- NbSi₂ (space group P6₂22, hexagonal), interstitial oxygen (Oᵢ) diffusion, fast-diffusion direction, parallel to the (001) plane: PBEsol + harmonic transition-state theory on rescaled r²SCAN geometries and vibrations (remark: not checked against measurements; reaching this path from the most stable site may cost more) common logarithm of the diffusion constant in m² s⁻¹ at 100 °C -12.9, common logarithm of the diffusion constant in m² s⁻¹ at 400 °C -10.4, common logarithm of the diffusion constant in m² s⁻¹ at 800 °C -9.0, activation energy for diffusion from the Arrhenius slope at 400 °C 0.45 eV, log10 D0 (D0 in m²/s, T = 400 °C) -7.0
- PtAl₂ (space group Fm3̄m, cubic), interstitial boron (Bᵢ) diffusion, in its equilibrium configuration B kicks out a host Pt atom and occupies its site: r²SCAN+rVV10 + harmonic transition-state theory on rescaled r²SCAN geometries and vibrations (remark: not checked against measurements; the lowest interstitial has a host atom off its site, which may take a high barrier to reach; in the undisturbed crystal it would dissolve less, bind to vacancies much more strongly and perhaps move faster; reaching this path from the most stable site may cost more) common logarithm of the diffusion constant in m² s⁻¹ at 100 °C -27.5, common logarithm of the diffusion constant in m² s⁻¹ at 400 °C -18.1, common logarithm of the diffusion constant in m² s⁻¹ at 800 °C -13.8, activation energy for diffusion from the Arrhenius slope at 400 °C 1.56 eV, log10 D0 (D0 in m²/s, T = 400 °C) -6.5